Computed values

With HSE06-D3(BJ)//r2SCAN+rVV10, we obtain for the etch step SOCl2(g) → Cl (on 1 Ga) + SOCl (on 1 As) (SOCl2 breaking its S-Cl bond) on uncovered GaAs (110) crystal face (1.35 nm² cell) (remark: not checked against measurements; a lower path may exist) an activation energy from the adsorbed state of 0.13 eV, a transition-state energy minus the sum of the isolated reactant energies of -0.60 eV, a backward barrier of 1.25 eV and an effective barrier (largest energy rise from an earlier to a later state along the pathway) of 0.13 eV.

With r2SCAN+rVV10, we obtain for the band of the symmetric C-H stretch of CH3 bonded to Sn (2 modes per cell) at the reacting site after the step O-SnMe3* + H2O → O-SnMe2(OH)* + CH4 (earlier: SnMe4 binds at O-H and loses Me as CH4) on amorphous InGaZnO4 surface model (OH coverage = 6.9 nm⁻²) (1.2 nm² cell) (remark: one small patch, and a learned potential made the glass; the product may have lower forms) a mean internuclear distance r of the bonds taking part in the stretch of 1.091 Å and a Cartesian force constant of the bonded pair projected onto the bond axis of 31.1 eV/Å².

Calculations on the nearest metal to an H on metal at an O vacancy holding one H (charge +1) in amorphous In-Ga oxide (In:Ga = 3:1) with LAK ΔSCF on r2SCAN geometries (remark: not checked against measurements; a learned potential made the glass; some sites aren't minima in HSE06; some sites include a lasting rearrangement of the glass) yield a Ga 2p ΔBE spread (1σ over the 10 selected sites that are Ga) of 0.22 eV.

With optB88-vdW//rev-vdW-DF2, we obtain for the reaction H2* + O* → OH* + H* on Si-terminated Mo3Si(110) precovered with 14.8 O per nm² (1.35 nm² cell) (remark: the same calculation in rev-vdW-DF2 missed its lab check on clean surfaces' barriers; the surface itself rearranges; the layer rearranges into a higher form than its reference, and a lower one may exist; the layer has a lower arrangement that the search missed) an ETS − E(separately adsorbed products) of 2.77 eV.

Calculations on the reaction O-AlMe(OiPr)* + H2O → O-Al(OH)(OiPr)* + CH4 (co-reactant's ligand exchange; following O-H* + AlMe2(OiPr) → O-AlMe(OiPr)* + CH4; the grafted Al is bonded to one O and one OH of the surface) on hydroxylated α-Al2O3(0001) surface (15.3 bridging OH nm⁻²) (1.37 nm² cell) with ωB97M-V//r2SCAN+rVV10 (remark: not checked against measurements) yield an overall reaction energy at the best site found, separated reactants to separated products of -1.72 eV.

Calculations on gaseous InMe2(iPr-amd) (name: (N,N'-diisopropylacetamidinato)dimethylindium) with ωB97M-V//ωB97X-D3(BJ) yield an E(cation, optimized) − E(cation, neutral geometry) of -0.33 eV.

Calculations on the band of the antisymmetric Hf-N stretch of N bonded to two C and Hf (mixed with the rock of CH3 bonded to N; skeletal bend at N bonded to two C and Hf; 2 modes per cell) at the reacting site after the step O-H* + Hf(NMe2)4 → O-Hf(NMe2)3* + HNMe2 on AlN(10-10), with one OH on each top Al and one H on each top N (0.9 nm² cell) with rev-vdW-DF2 (remark: not checked against measurements; the product may have lower forms) yield an out-of-plane IR intensity per cell of 2.5 km/mol.

With PBEsol on r2SCAN geometries, we obtain for Sn solute in IrSi (Pnma, No. 62) (rich limits set by the pure elements or spontaneous vacancies, ignoring other compounds) (remark: not checked against measurements) an equilibrium Ea for interstitial diffusion from the ground-state site, Ir-rich of 5.12 eV and an equilibrium Ea for interstitial diffusion from the ground-state site, Si-rich of 4.31 eV.